Calculated properties

## SnZnSe2 (space group P63mc), sheet, 1 layer
r2SCAN results
remark: doubtful
ionization potential (IP): 6.44 eV

## SiC, P substituting for Si in a sheet, 2.78% P
HISS results
ionization potential (IP): 3.43 eV

## Fr2PtI6, thin (111)-oriented layer, about 13 Å thick (on the ordered crystal's own axes), with Rb for the outermost Fr
PBEsol results
ionization potential (IP): 5.51 eV

## MgPbSe2 (space group C2/m), (100) surface, 4.0 Å film
MS1 results
ionization potential (IP): 4.83 eV

## LaTiAlGe2 (space group I-4m2), (100) face, 4.1 Å film
r²SCAN+SOC results
ionization potential (IP): 4.45 eV

## TlCdSbBr6 (space group P312), (11-20) surface, 3.6 Å film
r2SCAN results
ionization potential (IP): 6.60 eV

## americium(III) chloride (space group P63/m), (0001) face, 8.2 Å film
HSE06 results
ionization potential (IP): 7.59 eV

## LiNbO3-type MgTiO3 (space group R3c), (11-20) surface, 10.1 Å film
r²SCAN+D3(BJ) results
ionization potential (IP): 7.31 eV

## Sr2Cu2ZnO2S2 (space group I4/mmm), (100) face, 6.0 Å film
r²SCAN+D3(BJ)-ATM results
ionization potential (IP): 3.77 eV

## BaCaAu2As2 (space group P-3m1), (11-20) face, 4.5 Å film
PBEsol results
ionization potential (IP): 3.61 eV

## MgSn2As2, thin (11-20)-oriented layer, about 8 Å thick (on the ordered crystal's own axes), with Pb for the outermost Sn
r2SCAN results
ionization potential (IP): 4.52 eV

## Ag3AsS4 (space group Pmn21), (100) surface, 11.6 Å film
r2SCAN results
ionization potential (IP): 5.90 eV

## MgCd2ZnSe4 (space group P3m1), (11-20) surface, 10.5 Å film
r2SCAN results
ionization potential (IP): 6.11 eV

## Ba2MgF6, thin (100)-oriented layer, about 8 Å thick (on the ordered crystal's own axes)
LDA results
ionization potential (IP): 7.22 eV

## Ba2ThAg2Se5 (space group C2/m), (100) surface, 12.7 Å film
PBEsol results
ionization potential (IP): 4.54 eV

## AgAsO3 (space group C2/m), (110) face, 8.2 Å film
HSE06 results
ionization potential (IP): 6.84 eV

## SrInAlTe4 (space group P4/nbm), (100) face, 4.1 Å film
HSE12 results
ionization potential (IP): 6.11 eV

## Sc2PBi (space group P63/mmc), (11-20) face, 3.8 Å film
PBEsol results
ionization potential (IP): 5.12 eV

## lanthanum sesquisulfide (space group C2/m), (010) face, 18.9 Å film
r2SCAN results
ionization potential (IP): 5.15 eV

## PbSe2 (space group Pa-3), (110) surface, 5.1 Å film
r2SCAN results
ionization potential (IP): 4.89 eV

## MgCdS2 (space group Pmmn), (010) face, 7.9 Å film
WC results
ionization potential (IP): 5.27 eV

## CsAuC2 (space group P4/mmm), (110) face, 16.7 Å film
LDA results
ionization potential (IP): 4.83 eV

## RbCo3O6 (space group C2/m), (010) face, 8.4 Å film
PBEsol results
ionization potential (IP): 5.55 eV

## CaBi2O4 (space group Fdd2), (110) face, 8.2 Å film
HSE06 results
ionization potential (IP): 4.39 eV

## HgIn4As4Se (space group R3m), (11-20) surface, 6.5 Å film
AM05 results
ionization potential (IP): 4.97 eV

## CuGa2AsTe2 (space group I-4m2), (100) face, 4.2 Å film
HSE06 results
ionization potential (IP): 4.63 eV

## LaInO3 (space group P21/m), (010) surface, 6.1 Å film
HISS+SOC results
ionization potential (IP): 6.57 eV

## copper gallium telluride, thin (110)-oriented layer, about 8 Å thick, with S for the outermost Te
SCAN results
ionization potential (IP): 5.13 eV

## CdInPS (space group R3m), (11-20) face, 6.2 Å film
HSE06 results
ionization potential (IP): 6.02 eV

## CsHg2GaTe4 (space group I222), (001) surface, 9.4 Å film
rMS-RPBEl results
ionization potential (IP): 5.31 eV

## cesium bromodiiodide (space group Pnma), (001) face, 9.7 Å film
HSEsol results
ionization potential (IP): 6.69 eV

## CsYbS2 (space group R-3m), (11-20) face, 4.0 Å film
PBEsol results
remark: 4f levels left out
ionization potential (IP): 5.12 eV